Simulation summary

HSE06 on r2SCAN geometries predicts that a Ga atom (bonded to 5 O at 1.88 to 2.00 Å) in amorphous InGaZnO4 of low density (5.53 g/cm³) (defect-free, quenched sample 3) (remark: such values missed their lab check; a learned potential made the glass; the sign means little, as η is near 1) has a ⁷¹Ga quadrupole coupling constant (C_Q) of -10.9 MHz.
scalar-relativistic r2SCAN predicts that the isolated neutral P–W diatomic system (stationary P atom bombarded by W at the stated lab energy, classical treatment, repulsive wall only, lowest state found) (remark: not checked against measurements) has a nuclear stopping cross-section ε_n at an incident energy of 694 eV of 683 eV Å², a nuclear stopping cross-section ε_n at an incident energy of 2081 eV of 1270 eV Å², a nuclear stopping cross-section ε_n at an incident energy of 6935 eV of 2210 eV Å² and a nuclear stopping cross-section ε_n at an incident energy of 20806 eV of 3390 eV Å².
r2SCAN meta-GGA gives a free-standing 0.44 nm thick (100) film of RuSi (Pm-3m) (3 atomic layers, both faces Si-terminated, 300 K, current along [010]) (remark: not checked against measurements) a width-normalized ballistic conductance at ΔE_F = -0.2 eV of 4.70 G₀/nm, a width-normalized ballistic conductance at ΔE_F = -0.1 eV of 4.83 G₀/nm, a width-normalized ballistic conductance at ΔE_F = +0.1 eV of 5.34 G₀/nm and a width-normalized ballistic conductance at ΔE_F = +0.2 eV of 5.70 G₀/nm.
HSE06 hybrid DFT predicts that an O vacancy with added 2 F near the interface of amorphous SiO2 on amorphous InGaZnO4 (model 2) (1.7 Å into the amorphous SiO2 from interface 1) (remark: one site in one model; includes a wider rearrangement of the stack; not checked against measurements) has an interstitial-F binding energy (positive if bound) relative to 2 separate F_i 5.4 Å into amorphous SiO₂, Fermi energy at the a-InGaZnO₄ VBM of 4.40 eV and an E_B (bound if positive) relative to 2 separate interstitial F atoms at 5.4 Å in a-SiO₂, for E_F = E_midgap(a-InGaZnO₄) of 7.03 eV.
r2SCAN+rVV10 predicts that a free-standing (001) film of 6 cation layers cut from polar orthorhombic (Pca21) HfO2 (polar axis c, with 1 × (F⁻ added on the positive face and H⁺ added on the negative face) per 26 Å² cell) (remark: not checked against measurements; rough, as the bare film leaves this phase) has a ΔE per surface charge pair added by HF uptake, vs. the bare slab (negative if favorable) of -1.314 eV.
HSE06 on r2SCAN+rVV10 geometries predicts that wurtzite AlN doped with 33.3% Sc on the cation sites ((0001) film, equibiaxial strain +2%, one SQS realization (Al₃₂Sc₁₆N₄₈), lowest unconstrained path found for polarization switching in 48 f.u.) has a calculated energy gap (at the transition state) of 3.74 eV.
r2SCAN on r2SCAN+rVV10 geometries gives an O atom (in CH3O3S; bonded to S, and to Si of the surface) of the adsorbed product of the step OH* + MeSO3H → O3SMe* + H2O on α-cristobalite SiO₂(101) surface with 4.9 single silanol groups per nm² (surface concentration Γ = 0.61 nm⁻²) (remark: the product may have lower forms) a Q_Bader of O (ground state) of -1.47 e, a Bader charge of O with the core hole (hole charge included) of -0.84 e and an increase in the adsorbate's Bader electron population with the core hole (an overestimate of the charge transfer) of 0.14.
scalar-relativistic r2SCAN gives an isolated pair of neutral Cr atoms (lowest electronic state found, head-on collision, by centre-of-mass energy) (remark: not checked against measurements) a r_min(E = 1 eV) of 1.485 angstrom, a r_min(E = 3 eV) of 1.374 angstrom, a r_min(E = 10 eV) of 1.231 angstrom, a r_min(E = 30 eV) of 1.074 angstrom, a r_min(E = 100 eV) of 0.871 angstrom and a r_min(E = 300 eV) of 0.686 angstrom.